Calculations on Ta2Si (ditantalum silicide) (I4/mcm) with LDA (VWN) yield a density of states within about 0.2 eV of the Fermi level of 0.574 states/eV per atom.
With DFT (r2SCAN), we obtain for SnSi2 (I-4m2) an elastic Debye temperature of 398.9 K.
Calculations on Ca3Zn2Ga (P4/mmm) (+1% biaxial strain in the (100) plane, other dimensions held) with DFT (r2SCAN) yield a lowest optical phonon at the zone centre (negative if imaginary) of 82.00 cm⁻¹.
Calculations on Fr4ZnSb2 (R-3m) with hybrid DFT (HSE06) yield a volume of 56.2 Å³ per atom.